First-principles data

We ran SevenNet-0 (machine-learned potential) on CsAsO2 (P3_121) and found that its average volume per atom is 22.1 Å3/atom.
When AgLi2F3 (P-3m1) (at 4.5 GPa) is calculated with HSE06+BSE, the Eb^exc of the direct-exciton ground state is 1.759 eV and the EX (lowest bright state) is 3.457 eV.
We ran HSE06 on MgAg2SnTe3Se (Amm2) (Cm order with 42% unlike pairs) and found that its calculated bandgap energy is 0.56 eV.
We ran r2SCAN on LuYSi2O7 (C2) and found that its directionally averaged hole effective mass (harmonic mean) is 2.548 m₀.
When Bi2CuS3F (P2_1/m) (+1% uniaxial strain along [010]) is calculated with PBEsol (remark: doubtful: the cells may differ in a second way, such as a distortion that only some of them made, so their differences needn't come from the stated change), the unit-cell edge length a is 7.564 Å, the unit-cell parameter c is 9.822 Å, the ρ is 7.091 g cm⁻³, the mean nearest-neighbour (NN) spacing is 2.420 Å, the minimum first-shell distance around S is 2.273 Å and the largest S–ligand distance in the first coordination shell is 2.902 Å.
When GaNi6Ta (P4/mmm) is calculated with HSE06 (remark: doubtful: it includes the strain energy of another functional's geometry), the formation energy from the elements is -0.33 eV atom⁻¹.
We ran mBEEF on Ni4Fe3Ta2 (C2/m) and found that its average DOS within approximately ±0.2 eV of the Fermi level is 0.687 states/eV per atom, its electron spin polarization in an energy window around EF is -43.23 % and its largest on-site spin moment is 2.589 μB.
When AlLiO2 (P6_3/mmc) (at 12 GPa) is calculated with r2SCAN, the CBM effective mass is 0.56 m₀.
We ran PBEsol+DMFT on Pt6TiNb (P4/mmm) and found that its largest long-lived d-shell local moment in the paramagnetic state is 0.290 μB, its maximum instantaneous local moment of a d shell is 1.716 μB and its effective mass enhancement is 1.161.
We ran HSE06+D3(BJ) on ZrHfSe10 (Amm2) (-3.6% biaxial strain in the (001) plane) and found that its average volume per atom is 23.0 Å3/atom.
We ran MS-B86bl on PtTaSi (F-43m) and found that its average volume per atom is 17.6 Å3/atom.
We ran HSE06 on ZnSnPb2Se4 (Pm) and found that its mean radius of the first coordination shell around the selenium site is 2.703 Å.